According to HSE03, Cu2ZnCl4 [I-42m] has a calculated energy band gap of 2.86 eV.
According to PBEsol, NbMo7 [P4/mmm] (shear strain of +2.4% between the [100] and [001] directions) has a calculated energy band gap of 0.00 eV.
At the ωB97X level, Mg2CdZnS4 [Cm] (at 6 GPa) shows a calculated energy band gap of 8.25 eV.
According to PBEsol+D3, ordered MgSe0.125Te0.875 [R3m] has a calculated energy band gap of 2.13 eV.
At the PBEsol level, Fe6Sc2N [P4/mmm] shows a calculated energy band gap of 0.00 eV.
At the PBEsol level, Na2H2Te [C2/c] shows a calculated energy band gap of 2.82 eV.
According to r2SCAN+SOC, Ta6V2Pd [Immm] (uniaxial [010] strain of +1.5%, laterally clamped) has a calculated energy band gap of 0.00 eV.
According to DD-r2SCANH, antifluorite Mg2C (biaxially strained by -0.75% in the (001) plane) has a calculated energy band gap of 1.65 eV.